Computed values

| compound | case | functional | remark | smallest bonded Mo–O distance [Å] | largest bond length d(Mo–O) [Å] | smallest bond length d(Mo–Mo) [Å] | longest Mo–Mo bond [Å] | r(Mo_surf–O_ads) [Å] |
|---|---|---|---|---|---|---|---|---|
| Mo(110) with half a monolayer of O adsorbed at three-fold hollows in a (2×1) pattern | surface Mo atom (bonded to 2 O and 10 Mo, and to O of the adsorbate; 1.1 Å below the adsorbate-free surface's top heavy atom) beside intact adsorbed acetylacetone (enol), coverage 0.89 per nm² | r²SCAN+rVV10 | at best metastable, as a reacted form is lower | 2.04 | 2.11 | 2.59 | 3.19 | 2.27 |